r²SCAN run on interstitial H in amorphous InGaZnO4 (cooled at 270 K/ps), 168-atom sample no. 2 (remark: a learned potential made the glass; not checked against measurements) finished: site-averaged energy over all O sites above the lowest-energy form found, q = +1 = 0.99 eV, σ(E) across all O sites at charge +1 = 0.40 eV
r²SCAN run on an O vacancy in amorphous Ga-Zn oxide (Ga:Zn = 2:1), 168-atom sample no. 4 (remark: a learned potential made the glass; not checked against measurements) finished: mean O-site energy relative to the most stable form identified, over all O sites, +2 charge state, local relaxations only = 1.86 eV, standard deviation of the site-resolved energy over all O sites for q = +2, each only locally relaxed = 0.83 eV